Calculated properties

DFT (r2SCAN) run on a P vacancy with added F near the interface of Al2O3 on In-terminated InP(001), 2.0 Å into the InP from interface 1, the upper cation-terminated (001) face of InP against Al2O3 (remark: one site in one model; includes a wider rearrangement of the stack; its depth differs with its charge; not checked against measurements) finished: passivation reaction energy (negative if exothermic) exchanging atoms with F2 molecules (Fermi level at mid-gap of InP) = -4.26 eV, passivation reaction energy (negative if exothermic) from HF, releasing 1/2 H2 (Fermi level at mid-gap of InP) = -1.45 eV
RPBE//rev-vdW-DF2 run on dissociation of adsorbed N2H4 into 2 adsorbed NH2 on Ru(10-15) at a Cp precoverage of 1.8 nm⁻², 1.69 nm² cell (remark: not checked against measurements) finished: reaction energy (each species adsorbed separately) = -2.59 eV
optB88-vdW on rev-vdW-DF2 geometries run on bare Mo(110), ordered monolayer of the amine C6H7N (R-NH2 → RNH2*, R = phenyl), 4.09 molecules per nm², 2 per cell (remark: this kind of calculation missed its lab check; such changes were mostly too negative; noisy by about 0.05 eV) finished: change in work function on coating = -2.11 eV
r²SCAN ΔSCF on r²SCAN+rVV10 geometries run on α-cristobalite SiO2(101) with 4.9 single silanols per nm², surface O atom (bonded to Si, and to Sb of the adsorbate; 0.4 Å below the adsorbate-free surface's top heavy atom) beside the adsorbed product of the step O-SbCl2* + Se(SiMe3)2 → O-SbCl(Se(SiMe3))* + SiMe3Cl (earlier: SbCl3 binds at O-H and loses Cl as HCl), coverage 0.61 per nm² (remark: its lab check passed, but had no case like this; the product may have lower forms; less sure, as electrons probably drifted into a level that the hole pulls down) finished: core-level O 1s binding energy (from the vacuum level of the adsorbate-free surface, calibrated to one measured line) = 536.80 eV, core-level O 1s binding-energy shift (relative to the substrate's own line) = -1.17 eV, final-state (screening) part of the O 1s shift (relative to the substrate's own line) = -0.84 eV
RPBE on r²SCAN+rVV10 geometries run on ferroelectric Pca2_1 Hf0.5Zr0.5O2(001) film sandwiched between Ti-terminated TiN(111) electrodes under short-circuit conditions, 8 cation planes thick, ordered alloy, rock-salt TiN strained to fit the film, single domain, polarization counted from cubic fluorite, with Sn in place of all the outermost cations at its top interface, polarized away from the top interface (remark: not checked against measurements; an interface reacted; the film became distorted at an interface) finished: out-of-plane electric field in the film (negative if it opposes the polarization) = -10.5 MV/cm
RPBE run on F in an interstitial site at the Ru(0001)/B20 CoSi(001) coincidence interface, 0.96 nm² of interface per solute atom, supercell with 5:15 surface cells, rotation angle 11.6°, in-plane strains in Ru of 2.5% and -1.4% (remark: the same calculation in r2SCAN missed its lab check; an idealized interface, with no sites tried inside the Ru; the interface was relaxed in a higher electronic state; the host has moments that may be an artifact; the conductor would break within itself first) finished: Rice-Wang change in the work of separation per solute atom (negative if embrittling) (solute on the Ru fracture surface) = -3.14 eV
hybrid DFT (HSE06) run on interstitial hydrogen near the interface between amorphous La2O3 and the underlying amorphous SiO2, 3.5 Å from interface 2 in a-SiO2, bonded to 1 O for q = +1 and to 1 Si for q = -1 (remark: one site in one model; shallow levels aren't counted; includes a wider rearrangement of the stack; its depth differs with its charge) finished: stable charge with the Fermi level at the VBM of amorphous La2O3 = 1 e, stable charge with the Fermi level at the CBM of amorphous La2O3 = -1 e
optB88-vdW on rev-vdW-DF2 geometries run on bare (-111)-oriented monoclinic ZrO2 surface, ordered monolayer of the phosphonic acid C6H2F5O3P (R-PO(OH)2 → RPO3H* + H*, R = pentafluorophenyl, H* on a surface anion), areal density 3.38 nm⁻², 3-molecule supercell (remark: this kind of calculation missed its lab check; such changes were mostly too negative; protons moved, so the layer isn't quite the equation's product) finished: change in work function on coating (the step in the vacuum level, with no band bending) = 0.37 eV
ωB97M-V//r²SCAN+rVV10 run on fluorinated wurtzite ZnO(10-10), with 11.9 F per nm², ligand transfer F* + SiHCl3 → Cl* + SiHFCl2, which hands Cl to a top Zn atom (originally bonded to 4 F and 1 O), 1.34 nm² cell (remark: r2SCAN+rVV10 missed its lab check on barriers; a higher saddle may lie on the way; the saddle covers only a later part of the step; the surface is metastable, as it has a lower form) finished: activation barrier (from the adsorbed state) = 0.43 eV, transition-state energy (relative to the separated reactants) = -0.11 eV
PBE0-D3(BJ)//ωB97X-D3(BJ) run on gas-phase dissociative ionization e⁻ + CoCp(C4H6) → Co(C4H6) + Cp⁺ + 2 e⁻, ligand: butadiene (remark: not checked against measurements; the double hybrid and the other functionals disagree; a ground state's spin is unsure) finished: thermochemical threshold energy at 0 K = 11.91 eV
DFT (r2SCAN) run on zinc-blende AlAs (F-43m), O on As's site next to Si on Al's site, charge 0, C3v symmetry, local vibrational mode: the 6th highest of 8, mostly of atoms other than the defect's O and Si, in a phonon gap finished: share of the mode's kinetic energy (on a nearby As, the higher in share of 2 such) = 0.03, share of the mode's kinetic energy (on a nearby As, the lower in share of 2 such) = 0.03
r²SCAN on r²SCAN+rVV10 geometries run on bare W(110) slab, Cl atom (bonded to Si; one of 2 alike) of intact adsorbed Si2Cl6, coverage 0.88 × 10¹⁴ cm⁻² (remark: at best metastable, as a reacted form is lower; a charge-transfer final state, so the main line may lie higher) finished: Bader charge of Cl (with the core hole, counting its charge) = -0.09 e, adsorbate's gain of Bader electrons with the core hole (which overstates the charge transfer) = 0.87